Simulation summary

* TaVPt6 [No. 123], niobium dopant on a vanadium site (Nb_V), 1/4 substitution: r2SCAN (remark: doubtful) substitution energy E_sub 0.0 eV
* Mg3Zr4 [No. 176], aluminum dopant on a magnesium site (AlMg), 1/12 substitution: LDA (remark: doubtful: it includes the strain energy of another functional's geometry) substitution energy E_sub -0.6 eV
* SrIrSi [No. 198], arsenic dopant on a silicon site (AsSi), 1/8 substitution: HSE06 substitution energy E_sub -0.5 eV
* LaAuSTe [Pbcm], I substituting for S, 1 in 8: PBEsol substitution energy E_sub 1.3 eV
* Ta2Nb2Ru [No. 139], hafnium dopant on a tantalum site (HfTa), 1/10 substitution: rev-vdW-DF2 (remark: doubtful: it includes the strain energy of another functional's geometry) substitution energy E_sub -0.3 eV
* HfGa2-type TiAl2, gold dopant on an aluminum site (AuAl) (next to 8 Al and 4 Ti), 1/16 substitution: r2SCAN substitution energy E_sub -0.3 eV
* Sc2Rh5B2Ge [No. 127], titanium dopant on a scandium site (TiSc), 1/8 substitution: HSE06 substitution energy E_sub 1.0 eV
* ordered PbSe0.625Te0.375 [No. 12], arsenic dopant on a tellurium site (AsTe) (site 1 of 2), 1/9 substitution: HSE06 substitution energy E_sub 1.5 eV
* ordered Hf0.5Ti0.5Nb3 [No. 65], vanadium dopant on a niobium site (next to 2 Hf, 10 Nb and 2 Ti), 1/24 substitution: PBEsol substitution energy E_sub 0.2 eV
* Mg2AgInTe4 [No. 121], silicon dopant on an indium site (SiIn), 1/4 substitution: r2SCAN substitution energy E_sub 2.2 eV
* NiAs-type TiSe [P63/mmc], Ca substituting for Ti, 1 in 18: MACE-MPA-0 (machine-learned potential) substitution energy E_sub -0.4 eV
* KNaCuAs [No. 11], silver dopant on a copper site (AgCu), 1/8 substitution: AM05 (remark: doubtful: it includes the strain energy of another functional's geometry) substitution energy E_sub -0.1 eV
* Mg6LaCu2 [P4/mmm], Au substituting for Mg (site 2 of 3), 1 in 24: r2SCAN+SOC (remark: doubtful: it includes the strain energy of another functional's geometry) substitution energy E_sub -1.2 eV
* Nb3Ga2C [P4132], V substituting for Nb, 1 in 12: r2SCAN+D3(BJ) substitution energy E_sub 0.3 eV
* La2Ni3IrGe4 [Cmm2], In substituting for Ge (next to 2 Ir and 2 Ni), 1 in 12: optB88-vdW (remark: doubtful: it includes the strain energy of another functional's geometry) substitution energy E_sub 0.8 eV
* In3Ga2N5 [I-4m2], P substituting for N (next to 4 Ga), 1 in 25: r2SCAN substitution energy E_sub 1.1 eV